{"compound": "LaPd5Sb", "space_group": "R-3", "method": "DFT-r2SCAN", "atomic volume [A^3/atom]": 18.6}
{"compound": "CuLuSe2", "space_group": "P3m1", "method": "DFT-HSE06", "calculated bandgap [eV]": 2.09}
{"compound": "In2P4SiZn", "space_group": "Pc", "method": "r2SCAN+rVV10", "ρ_calc [g/cm^3]": 4.24, "ΔE vs. competing phases [meV atom⁻¹]": 14, "cohesion energy [eV atom⁻¹]": 3.61}
{"compound": "Cd14Se16Sn", "space_group": "Cm", "method": "r2SCAN+rVV10", "formation enthalpy [eV atom⁻¹]": -0.67}
{"compound": "MgZr2N", "space_group": "R-3m", "method": "DFT-r2SCAN", "ρ_calc [g/cm^3]": 5.08, "ΔE vs. competing phases [meV atom⁻¹]": 62, "cohesion energy [eV atom⁻¹]": 5.44, "electronic DOS g(E_F) [per eV per atom]": 0.67}
{"compound": "Ge8Y3", "space_group": "Immm", "system": "(114) face", "method": "DFT-r2SCAN", "E_surf [J m-2]": 0.76}
{"compound": "CaNiSi", "space_group": "Pnma", "method": "DFT-r2SCAN", "atomic volume [A^3/atom]": 16.9}
{"compound": "Na2O10Sr4", "space_group": "P21/c", "system": "(30-2) face", "method": "DFT-r2SCAN", "E_surf [J m-2]": 0.43}
{"compound": "Al2FeOs2Ti", "space_group": "Cmmm", "system": "(110) face", "method": "DFT-r2SCAN", "E_surf [J m-2]": 2.59}
{"compound": "AgCl3GaH2Si3", "space_group": "C2/m", "method": "DFT-HSE06", "calculated minimum vertical gap between the valence and conduction bands [eV]": 2.24}
{"compound": "MgHfZr4N6", "space_group": "P-3m1", "method": "DFT-r2SCAN", "ρ_calc [g/cm^3]": 7.65, "ΔE vs. competing phases [meV atom⁻¹]": 48, "cohesion energy [eV atom⁻¹]": 6.78, "electronic DOS g(E_F) [per eV per atom]": 0.26}
{"compound": "ordered RbIn0.5Al0.5S2", "space_group": "C2", "method": "r2SCAN+rVV10", "magnetic moment per atom [Bohr magnetons per atom]": 0.00}